SnNi5 (C2/m, monoclinic), spins ferromagnetic
functional: BEEF-vdW
density of states within about 0.4 eV of the Fermi level: 1.417 states/eV per atom
spin polarisation near the Fermi level: -15.42 %
largest spin moment on one atom: 0.186 μB

Pb3SeO6 (R-3), on the lattice of Ba3SeO6
functional: r²SCAN+rVV10
hole mass (harmonic mean over directions): 0.941 m_e